Computed values

crystal & space group & measured & functional & energy of formation [eV per atom] \\
\hline
V6ReFe3 & R-3m, rhombohedral & - & r²SCAN & -0.1 \\
VO & P63/mmc, hexagonal & VO (Fm-3m): formation enthalpy = -431 kJ/mol (298 K) & r²SCAN & -2.2 \\
MgVSiO4 & Pnma, orthorhombic & - & r²SCAN+U & -2.9 \\
Cs11In2O6 & P21/c, monoclinic & - & r²SCAN & -1.1 \\